Calculated properties

* Co(PF3)3 adsorbate on CoSi2(111), Si-terminated: rev-vdW-DF2 (remark: this method missed its lab check) formation energy taking Co(s), HF(g), PH3(g) and H2(g) as the reference states -6.87 eV
* cyclo-C(C)CHCHCHCH adsorption structure on Mo(110): rev-vdW-DF2 (remark: this method missed its lab check) formation energy w.r.t. CH4(g) + H2(g) 4.91 eV
* Ti(N(CH3)2)3Cp adsorbed on Si-terminated C49-TiSi2(021) (axes a < c < b): optB88-vdW//rev-vdW-DF2 (remark: the same calculation in rev-vdW-DF2 missed its lab check) ΔEf (reference: Ti(N(CH3)2)3Cp gas) -1.35 eV, formation energy taking Ti(s), CH4(g), NH3(g) and H2(g) as the reference states 7.70 eV
* Ta(CO)2 adsorbed on Al-terminated Al3Ta(110): rev-vdW-DF2 (remark: this method missed its lab check) formation energy taking Ta(s), CH4(g), H2O(g) and H2(g) as the reference states 3.60 eV